First-principles data

reaction [Cu(H2O)4]⁺ + C5H8NO2⁻ ⇌ [Cu(C5H8NO2)(H2O)] + 3 H2O in aqueous solution, ligand, in any protonation state: L-prolinate
functional: ωB97M-V/SMD//B3LYP-D4 with 12 explicit outer waters plus a DLPNO-CCSD(T) correction found without them
remark: the same calculation in ωB97M-V/SMD missed its lab check; the method's mean absolute error on like measurements is 2.3 log units
log10 of the binding constant at 25 °C: 9.1

reaction [Al(H2O)6]³⁺ + C4H4O4²⁻ ⇌ [Al(C4H4O4)(H2O)5]⁺ + H2O in aqueous solution, ligand, in any protonation state: succinate
functional: PBE0-D3(BJ)/SMD//B3LYP-D4 with no outer waters
remark: the same calculation in ωB97M-V/SMD missed its lab check; the method's mean absolute error on like measurements is 8.8 log units
log10 of the binding constant at 25 °C: 22.5